Computed values

Task: estimate the transition-state theory on HSE06-D3(BJ)//r²SCAN+rVV10 result for HfCl4 adsorbed on a full inhibitor layer of butanethiol (bound by BuSH + OH* → C4H9S* + H2O; 3.8 per nm²) on hydroxylated monoclinic HfO2(-111), with 2.3 terminal OH and 2.3 bridging OH per nm² (1.31 nm² cell, gas at 10 Pa) (remark: not checked against measurements; it binds more strongly between the inhibitors; rates may be too high at low temperature; with estimated vibrations).
Answer: log10 of the equilibrium site occupancy (fraction of sites) by the intact molecule at 250 °C, neglecting reactions -2.4